Formula; Theory; Remark; Result; measured
ZrNi2Si2 on F-terminated diamond(001); r2SCAN with HSE06 band edges; this method failed its lab check; "electron barrier 0.64 eV; hole barrier 4.66 eV"; -
Pnma Ni2Ge(100) on C2/c BiVO4(010); r2SCAN+rVV10; this method failed a lab check: work of separation; work of separation 1.10 J/m²; -
AuCu/Ge(001) stack; r2SCAN with HSE06 band edges; this method failed its lab check; "electron barrier 0.63 eV; hole barrier 0.03 eV"; -
Pm-3m LaPb3(111) on Fm-3m Li2S(111); r2SCAN+rVV10; -; "shortest distance across 2.94 Å; interface dipole 1.04 eV"; -
Pnma SrRuO3(100) on Pnma LaCrO3(100); r2SCAN+rVV10; -; "shortest distance across 1.97 Å; interface dipole 0.33 eV"; -
InAs/In0.9375Al0.0625As0.8125P0.1875 heterojunction (substrate: InAs(001)); HSE06 + SOC; -; "electron barrier from the first layer into the second 0.165 eV; hole barrier from the first layer into the second 0.051 eV; calculated first layer's gap 0.300 eV; calculated second layer's gap 0.516 eV"; -
rhombohedral PdCoO2(0001) on a trigonal CaSb2O6(11-20) substrate; r2SCAN+rVV10; this method failed a lab check: work of separation; work of separation 2.86 J/m²; -
zinc-blende ZnTe(110)/tetragonal InGaAs2(100) [zincblende (110)] heterojunction, lattice match 3; r2SCAN+rVV10 with HSE06 band edges; this method missed its lab check; "valence offset (film less substrate) -0.29 eV; conduction offset (film less substrate) 1.18 eV"; -
GaAs/In0.3125Ga0.6875As0.6875P0.3125 heterojunction (substrate: GaAs(001)); HSE06 + SOC; -; "electron barrier from the first layer into the second -0.090 eV; hole barrier from the first layer into the second 0.030 eV; calculated first layer's gap 1.304 eV; calculated second layer's gap 1.244 eV"; -
β′-NbRu(101)/orthorhombic BeSiN2(010) stack; r2SCAN+rVV10 with HSE06 band edges; this method failed a lab check: a barrier's change between two metals on one substrate; "electron barrier 3.41 eV; hole barrier 3.09 eV"; -
tetragonal Mo3B2(100) on an orthorhombic AgCu2PS4(110) substrate; r2SCAN+rVV10; -; "shortest distance across 1.84 Å; interface dipole -0.60 eV"; -
monoclinic ZrTe3(001) on a hexagonal CaIn2P2(10-10) substrate; r2SCAN+rVV10; this method failed a lab check: work of separation; work of separation 0.49 J/m²; -
AuCu3/Ge(111) stack; DFT-r2SCAN; -; interface energy 0.74 J/m²; -
β′-NbRu(101)/hexagonal MoTe2(0001) stack; r2SCAN+rVV10 with HSE06 band edges; this method failed a lab check: a barrier's change between two metals on one substrate; "electron barrier 0.37 eV; hole barrier 0.83 eV"; -
GaAs/AlAs heterojunction (substrate: GaAs(001)); HSE06 + SOC; -; "electron barrier from the first layer into the second 0.080 eV; hole barrier from the first layer into the second 0.587 eV; calculated first layer's gap 1.304 eV; calculated second layer's gap 1.971 eV"; the interface of GaAs with AlAs: conduction band offset 0.29 eV (AlAs's edge is the higher, 300 K), valence band offset 0.55 eV (in size)
orthorhombic GeS(100) on a rhombohedral Sb2Te2Se(0001) substrate; r2SCAN+rVV10; -; "work of separation 0.35 J/m²; shortest distance across 3.61 Å; interface dipole 0.05 eV"; -
P63/mmc Ti(0001) on F-43m CdSe(110); r2SCAN+rVV10 with HSE06 band edges; this method failed a lab check: a barrier's change between two metals on one substrate; "electron barrier -0.39 eV; hole barrier 1.78 eV"; -
a-SiO2 with an AlZn overlayer; DFT-r2SCAN; a learned potential made the glass; "effective work function 3.680 eV; work function of the parted electrode 4.105 eV; unrelaxed work of separation 0.323 J/m²"; -
P63mc ZnS(10-10) [4H polytype] on P21/c SrNb2O6(011); r2SCAN+rVV10 with HSE06 band edges; -; "valence offset (film less substrate) 1.20 eV; conduction offset (film less substrate) 0.13 eV"; -
rock-salt ThP(100) on a hexagonal PtSn(10-10) substrate; r2SCAN+rVV10; -; "work of separation 1.68 J/m²; shortest distance across 2.59 Å; contact potential -1.62 eV"; -
monoclinic NbSb2(001) on a tetragonal PbTiO3(100) substrate; r2SCAN+rVV10; -; "shortest distance across 2.06 Å; interface dipole 0.24 eV"; -
tetragonal GeO2(101)/fergusonite PrNbO4(110) heterojunction; r2SCAN+rVV10 with HSE06 band edges; 4f levels left out; "valence offset (film less substrate) -0.53 eV; conduction offset (film less substrate) -2.02 eV"; -
tetragonal ZnSiAs2(101) on a tetragonal AgAlS2(101) substrate; r2SCAN+rVV10; -; "work of separation 0.71 J/m²; shortest distance across 2.30 Å; interface dipole -0.46 eV"; -
lithium in ruthenium; DFT-r2SCAN; -; "slope of the stacking-fault energy -38.375 mJ/m² per at.%; stacking-fault energy of the pure metal 702.062 mJ/m²; volume added per dissolved atom -1.197 Å³"; -
TaMoN/β-Ga2O3(010) stack; r2SCAN with HSE06 band edges; this method failed its lab check; "electron barrier -0.04 eV; hole barrier 4.23 eV"; -
YAg on ZnO(000-1); DFT-r2SCAN; -; interface energy -5.06 J/m²; -
tetragonal InGaSb2(100) [zincblende (110)] on a chalcopyrite ZnSnSb2(110) substrate; r2SCAN+rVV10; -; "work of separation 1.27 J/m²; shortest distance across 2.60 Å; interface dipole -0.02 eV"; -
ilmenite-type CaSnO3(10-14)/cubic La2O3(110) heterojunction; r2SCAN+rVV10 with HSE06 band edges; -; "valence offset (film less substrate) -0.96 eV; conduction offset (film less substrate) -1.06 eV"; -
a-La0.8Zr0.2O1.6 on a Si3Ge substrate; DFT-r2SCAN; "a learned potential made the glass; this method failed its lab check"; "insulator density 6.028 g/cm³; insulator's optical permittivity 4.279"; -
I41md NbP(001) on P4/nmm AgLaOS(001); r2SCAN+rVV10 with HSE06 band edges; this method failed a lab check: a barrier's change between two metals on one substrate; "electron barrier -0.03 eV; hole barrier 2.43 eV"; -
rock-salt HoAs(100) on a Td-WTe2(001) substrate; r2SCAN+rVV10; -; "work of separation 0.40 J/m²; shortest distance across 3.29 Å; contact potential -0.63 eV"; -
Tm on AlGaSb2(110); DFT-r2SCAN; -; interface energy -1.98 J/m²; -